Compound; System; Functional; Remark; Total energy referenced to the monoclinic film [meV per formula unit]
polar orthorhombic (Pca21) Hf0.5Zr0.5O2 with Al on 12.5% of the cation sites and compensating vacancies on 3.12% of the O sites; clamped to the polar phase's (001) plane at -2% biaxial strain, in its own lowest orientation, one quasi-random Hf14Zr14Al4O62 cell; DFT (PBEsol); not checked against measurements; 69.2